## tetragonal caesium superoxide, ε_biax = -1.2% in the (001) plane
r2SCAN results
lowest zone-center optical phonon frequency (negative if imaginary): 147.9 cm-1

## KCu2PSe4 (I222)
PBEsol results
lowest zone-center optical phonon frequency (negative if imaginary): -45.98 cm-1

## SrCu6As2 (P4/mmm)
PET-OMAD-S (machine-learned potential) results
lowest zone-center optical phonon frequency (negative if imaginary): 25.24 cm-1

## Ir8AgAu (P2/m)
HSE06 results
lowest zone-center optical phonon frequency (negative if imaginary): 61.11 cm-1

## Ag5Cu2 (I4/mmm)
MACE-MPA-0 (machine-learned potential) results
lowest zone-center optical phonon frequency (negative if imaginary): 50.73 cm-1

## Ta2NbN3 (P-6)
PET-OMat-S (machine-learned potential) results
lowest zone-center optical phonon frequency (negative if imaginary): 154.1 cm-1

## NaO2Cl (Cmcm)
LDA results
lowest zone-center optical phonon frequency (negative if imaginary): -127.8 cm-1

## MgSc2Ni (P4/mmm)
MACE-MPA-0 (machine-learned potential) results
lowest zone-center optical phonon frequency (negative if imaginary): 110.7 cm-1

## Co2AgSi4 (R-3m)
PET-OMat-S (machine-learned potential) results
lowest zone-center optical phonon frequency (negative if imaginary): 59.04 cm-1

## Pt5FeZn4 (P4/mmm)
PET-OMat-S (machine-learned potential) results
lowest zone-center optical phonon frequency (negative if imaginary): 39.23 cm-1

## wolframite-type FeVO4 (P2/c)
SevenNet-l3i5 (machine-learned potential) results
lowest zone-center optical phonon frequency (negative if imaginary): 123.9 cm-1

## α-YDS, under uniaxial strain of +1% in the [001] direction
PBEsol results
lowest zone-center optical phonon frequency (negative if imaginary): 50.69 cm-1
average electronic part of the relative permittivity: 3.551
zero-frequency electronic refractive index (directional average): 1.884
experimental value: unstrained Y2Si2O7 (phase not stated): refractive index = 1.738 (at 589 nm, middle principal value)

## La2MoO6 (Ccce)
PET-OMat-S (machine-learned potential) results
lowest zone-center optical phonon frequency (negative if imaginary): 69.57 cm-1

## AgF2H (R-3m), pressure: 4 GPa
PBEsol results
lowest zone-center optical phonon frequency (negative if imaginary): 69.18 cm-1
average electronic part of the relative permittivity: 3.325
zero-frequency electronic refractive index (directional average): 1.824

## MnAg3 (I4/mmm)
MACE-MPA-0 (machine-learned potential) results
remark: not the ground state
lowest zone-center optical phonon frequency (negative if imaginary): 74.77 cm-1

## carborundum (SiC) (P-3m1)
HSE06 results
lowest zone-center optical phonon frequency (negative if imaginary): 166.7 cm-1

## WNi4Al (F-43m)
PBEsol results
lowest zone-center optical phonon frequency (negative if imaginary): -92.06 cm-1

## ordered Sn0.5Si2.5N4 (I-4)
PET-OMAD-S (machine-learned potential) results
lowest zone-center optical phonon frequency (negative if imaginary): 133.6 cm-1

## VGa2O4 (Imma)
CHGNet 0.3.0 (machine-learned potential) results
lowest zone-center optical phonon frequency (negative if imaginary): 95.04 cm-1

## MnCu2Sb (Fm-3m)
PET-OMat-S (machine-learned potential) results
lowest zone-center optical phonon frequency (negative if imaginary): 110.8 cm-1

## CrTi2NbN4 (I-4m2)
PET-OMat-S (machine-learned potential) results
lowest zone-center optical phonon frequency (negative if imaginary): -46.45 cm-1

## Al3N2As (I-4m2), ε_biax = -1.5% in the (001) plane
PET-OMAD-S (machine-learned potential) results
lowest zone-center optical phonon frequency (negative if imaginary): 139.9 cm-1

## LiCdAlTe3 (Cm)
PET-MAD-S 1.6 (machine-learned potential) results
lowest zone-center optical phonon frequency (negative if imaginary): 43.21 cm-1

## hafnium(IV) sulfide (HfS2), two-dimensional (2D) nanosheet
CHGNet 0.3.0 (machine-learned potential) results
lowest zone-center optical phonon frequency (negative if imaginary): 146.4 cm-1

## ordered Sc3Zr0.5Ti0.5 (Pmm2)
MACE-MPA-0 (machine-learned potential) results
lowest zone-center optical phonon frequency (negative if imaginary): 107.5 cm-1

## Mn5Ni (P-62m)
PET-OMat-S (machine-learned potential) results
lowest zone-center optical phonon frequency (negative if imaginary): 153.9 cm-1

## Pb7S3Se3Te (R3m)
SevenNet-0 (machine-learned potential) results
lowest zone-center optical phonon frequency (negative if imaginary): 18.70 cm-1

## C10H20MgO12 (P-1), pressure: 0.5 GPa
rVV10 results
lowest zone-center optical phonon frequency (negative if imaginary): 58.53 cm-1

## In2B2P3Sb (R3m)
PET-MAD-S 1.6 (machine-learned potential) results
lowest zone-center optical phonon frequency (negative if imaginary): 39.67 cm-1

## TiNi4Au (F-43m)
EAM (force field) results
lowest zone-center optical phonon frequency (negative if imaginary): 72.71 cm-1

## GdSb2O4Cl (P4/mmm)
r2SCAN results
lowest zone-center optical phonon frequency (negative if imaginary): 69.38 cm-1

## Sr6CSCl6 (P4/mmm)
SevenNet-0 (machine-learned potential) results
lowest zone-center optical phonon frequency (negative if imaginary): 36.44 cm-1